Computed values

| Formula | Space group | Case | Theory | Mean distance to the nearest neighbour [Å] | Shortest distance from S to its first shell of neighbours [Å] |
|---|---|---|---|---|---|
| TiSnPtS6 | R3 | +2.4% biaxial strain in the (0001) plane, other dimensions held | r2SCAN+D3(BJ) | 2.422 | 2.399 |